Calculated properties

PF3 (Ama2, No. 40), at 1.5 GPa; PBEsol+D3(BJ); atomic volume: 13.2 Å3/atom
zinc-blende MgSe (F-43m), -1.2% biaxial strain in the (111) plane; r²SCAN+D3(BJ); theoretical E_g (direct): 3.425 eV; vs lab value: unstrained MgSe (zinc blende, F-43m): band gap 4.05 eV (300 K)
intermetallic Pd2CuIn (P4/mmm, No. 123); r2SCAN; ΔE_f: -0.43 eV atom⁻¹
strontium titanium tin oxide Sr2Ti2SnO8 (C2/m, No. 12); PBEsol (remark: doubtful); CBM effective mass: 2.30 m_0
intermetallic Pt3Cu2 (P-3m1, No. 164); PBEsol; second-order elastic constant C33: 350.6 GPa; second-order elastic constant C44: 42.37 GPa; Voigt-Reuss-Hill Poisson ratio ν_VRH: 0.354; longitudinal acoustic velocity (polycrystalline average): 4.471 km s⁻¹; transverse sound velocity v_t of the polycrystalline aggregate: 2.125 km s⁻¹; Debye temperature from elastic constants: 297.0 K
yttrium zirconium carbide YZrC2 (P4/mmm, No. 123); MACE-MPA-0 (machine-learned potential); ΔE_f: -0.41 eV atom⁻¹
intermetallic Ta3Pd2 (I4/mmm, No. 139); PBEsol (remark: without LO-TO splitting); ω_max(Γ): 187 cm-1
PtSeSO8 (Cm, No. 8); optB88-vdW (remark: doubtful); hole effective mass m_h* harmonically averaged over directions: 4.075 m_0
magnesium silicide MgSi (P21/m, No. 11); PET-OMat-S (machine-learned potential); ΔE_f: -0.03 eV atom⁻¹
intermetallic TaNbPt2Pd8 (C2/m, No. 12); r²SCAN+rVV10; ΔE_f: -0.44 eV atom⁻¹
intermetallic PtPd2 (P-3m1, No. 164), +3% biaxial strain in the (0001) plane; r2SCAN; atomic volume: 15.4 Å3/atom
Zn6Te5O (Pm, No. 6); SevenNet-0 (machine-learned potential); ΔE_f: -0.53 eV atom⁻¹
SnHg2ZnTe4 (R3m); r2SCAN; hole effective mass m_h* harmonically averaged over directions: 0.409 m_0
iron gallium sulfide Fe2Ga2S5 (P-3m1, No. 164), +2.4% uniaxial strain along [11-20]; r²SCAN+rVV10 (remark: not the ground state); a: 3.610 Å; unit-cell edge length c: 15.01 Å; crystal density: 3.962 g/cm3; average nearest-neighbor distance ⟨d_NN⟩: 2.313 Å; shortest Ga–neighbor distance in the first coordination shell: 2.198 Å; maximum first-shell Ga–neighbour separation r_max: 2.344 Å
Nb2NiAl8 (P4/mmm); r2SCAN; atomic volume: 15.5 Å3/atom
BaHBrCl (Pm, No. 6), at 4 GPa; HSE06; a: 5.141 Å; lattice constant b: 5.187 Å; unit-cell edge length c: 7.322 Å; crystal density: 4.316 g/cm3; average nearest-neighbor distance ⟨d_NN⟩: 2.429 Å; shortest Br–neighbor distance in the first coordination shell: 2.780 Å